DFT results

[r²SCAN] Ti3Nb2 (space group I4/mmm), neutral Nb vacancy, 25-atom cell: mean outward shift of the defect site's first shell of neighbours = -0.220 Å, largest shift of a host atom = 0.428 Å
[r²SCAN] Rh2AsBi (space group P21/c), point defect v_As (q = 0), 32-site supercell: mean outward shift of the defect site's first shell of neighbours = 0.041 Å, largest shift of a host atom = 0.163 Å
[r2SCAN+rVV10] WMo2VSe8 (space group Pmm2), point defect W_Se (q = 0) (next to 2 Mo and 1 V), 24-site supercell: mean outward shift of the defect site's first shell of neighbours = -0.060 Å, largest shift of a host atom = 0.185 Å
[r²SCAN] ordered In0.625Al0.375As (space group Cm), point defect v_In (q = 0) (site 2 of 5), 32-site supercell: mean outward shift of the defect site's first shell of neighbours = -0.178 Å, largest shift of a host atom = 0.362 Å
[r²SCAN] Al6PAs3Sb2 (space group P3m1), point defect v_Al (q = 0) (site 5 of 6), 48-site supercell: mean outward shift of the defect site's first shell of neighbours = -0.125 Å, largest shift of a host atom = 0.391 Å
[r²SCAN] TaNbWSi6 (space group Fmm2), point defect v_Si (q = 0) (next to 3 Nb, 5 Si, 1 Ta and 1 W), 27-site supercell: mean outward shift of the defect site's first shell of neighbours = 0.020 Å, largest shift of a host atom = 0.078 Å
[r²SCAN] theta-Al2Cu (space group I4/mcm), point defect Al_Cu (q = 0), 24-site supercell: mean outward shift of the defect site's first shell of neighbours = 0.063 Å, largest shift of a host atom = 0.091 Å
[r²SCAN] ScHfPtPd (space group F-43m), point defect v_Pd (q = 0), 32-site supercell: mean outward shift of the defect site's first shell of neighbours = -0.045 Å, largest shift of a host atom = 0.065 Å